First-principles data

interstitial As at the Σ19 (331)[1-10] symmetric tilt grain boundary in diamond-cubic Si, charge 0e, solute coverage 1/0.97 nm⁻²
functional: DD-PBE0
remark: not checked against measurements
segregation energy from an interstitial site in bulk Si (negative if bound) (most stable site): -1.83 eV